{"formula": "HfO2-on-germanium system with (001) substrate orientation", "case": "Ge atom (bonded to 1 P at 2.40 Å and 3 Ge at 2.44 to 2.47 Å; bonded to the added P; 1.9 Å into the Ge from the interface) at a Ge dangling bond (backed by two Ge and one O) with P in place of the Ge (charge 0; 0.3 Å into the Ge from the interface) in a stack", "xc": "PBEsol ΔSCF on HSE06 geometries", "remark": "atoms' shifts narrowly missed their lab check; one small model of the interface; includes a wider rearrangement of the stack", "Ge 2p core-level shift relative to the mean binding energy inside defect-free Ge [eV]": -0.07, "initial-state contribution to the Ge 2p core-level shift relative to the mean line position inside the defect-free Ge [eV]": -0.09, "Ge 2p final-state shift, referenced to the mean peak position in the interior of the pristine Ge [eV]": 0.02}
{"formula": "alpha-Ge", "case": "Sn–P complex (Sn_Ge–P_Ge), at the measured lattice, charge +1, atom: Ge with 1 P at 2.41 Å and 3 Ge at 2.45 to 2.47 Å, 2.4 Å from the defect", "xc": "PBEsol ΔSCF on r2SCAN geometries", "remark": "such values missed their lab check; one k-point can split like atoms by about 0.3 eV", "Ge 2p core-level shift (CLS) referenced to the ideal bulk crystal [eV]": 0.54}
{"formula": "HfO2/SiO2 on strained Si0.75Ge0.25(001) with the in-plane lattice constant of Si", "case": "Ge atom (bonded to 3 Si at 2.40 to 2.48 Å; 2.0 Å from the defect's centre; 7.4 Å into the Si0.75Ge0.25 from the Si0.75Ge0.25/SiO2 interface at the channel's lower face) at a Si vacancy (charge -1; spin moment 1 μB; 7.3 Å into the Si0.75Ge0.25 from the Si0.75Ge0.25/SiO2 interface at the channel's upper face) in a stack", "xc": "r2SCAN ΔSCF on HSE06 geometries", "remark": "atoms' shifts narrowly missed their lab check; one small model of the interface; the alloy is an ordered stand-in; the mean of any spin-split line", "shift in the germanium 2p core-electron binding energy from its mean inside the pristine Si0.75Ge0.25 [eV]": -0.99}
{"formula": "GeO2 on Ge(001)", "case": "Ge atom (bonded to 3 O at 1.88 to 1.92 Å; 1.6 Å from the defect's centre; 5.1 Å into the amorphous GeO2 from the interface) at an O vacancy (charge 0; 4.9 Å into the amorphous GeO2 from the interface) in a stack", "xc": "PBEsol ΔSCF on HSE06 geometries", "remark": "atoms' shifts narrowly missed their lab check; one small model of the interface; atoms move off their sites; includes this model's interface dipole", "Ge 2p core-level shift relative to the mean binding energy inside defect-free Ge [eV]": -0.03, "initial-state contribution to the Ge 2p core-level shift relative to the mean line position inside the defect-free Ge [eV]": -1.85, "Ge 2p final-state shift, referenced to the mean peak position in the interior of the pristine Ge [eV]": 1.82}
{"formula": "heteroepitaxial Si0.5Ge0.5 on Si(001) constrained to the substrate's in-plane lattice constant", "case": "Ge atom (bonded to 3 Si at 2.37 to 2.41 Å and 1 Ge at 2.44 Å; 3.8 Å from the defect's centre; 4.9 Å into the Si0.5Ge0.5 from the interface) at a Ge vacancy (charge -1; spin moment 1 μB; 2.1 Å into the Si0.5Ge0.5 from the interface) in a stack", "xc": "HSE06 ΔSCF", "remark": "atoms' shifts narrowly missed their lab check; one small model of the interface; the mean of any spin-split line", "Ge 2p chemical shift relative to the same atom in the absence of the defect [eV]": -0.31}
{"formula": "wurtzite AlN", "sg": "P6_3mc, no. 186", "case": "Ti–Ge complex (Ti_Al–Ge_Al), charge -2, atom: Ge with 3 N at 1.99 to 2.10 Å and 1 Ti at 2.40 Å, part of the defect", "xc": "r2SCAN ΔSCF", "remark": "such values missed their lab check", "Ge 2p core-level binding energy shift relative to substitutional Ge on the Al site in charge state +1 [eV]": -3.52, "initial-state contribution to the Ge 2p core-level shift relative to substitutional Ge on the Al site in charge state +1 [eV]": -3.02, "final-state screening term in ΔE_B(Ge 2p) relative to Ge_Al(q = +1) [eV]": -0.50}
{"formula": "hexagonal La2O3", "case": "Zr–Ge complex (Zr_La–Ge_La), charge -2, atom: Ge with 3 O at 1.99 to 2.58 Å and 1 La at 3.19 Å, part of the defect", "xc": "PBEsol ΔSCF on r2SCAN geometries", "remark": "such values missed their lab check", "Ge 2p core-level binding energy shift relative to substitutional Ge on the La site in charge state +1 [eV]": -2.46}
{"formula": "alpha-Al2O3", "case": "La–Ge complex (La_Al–Ge_Al), charge +1, atom: Ge with 6 O at 1.88 to 1.93 Å, part of the defect", "xc": "PBEsol ΔSCF on r2SCAN geometries", "remark": "such values missed their lab check", "Ge 2p core-level binding energy shift relative to substitutional Ge on the Al site in charge state +1 [eV]": -0.29}
{"formula": "β-Ga2O3", "sg": "C2/m", "case": "Ge on Ga's site next to interstitial H, charge 0, on the Ga site with 4 O at 1.84 to 1.87 Å, atom: Ge with 1 H at 1.57 Å and 4 O at 1.82 to 1.87 Å, part of the defect", "xc": "HSE06 ΔSCF on r2SCAN geometries", "remark": "such values missed their lab check", "Ge 2p core-level binding energy shift relative to substitutional Ge on the Ga site in charge state +1 [eV]": -1.23}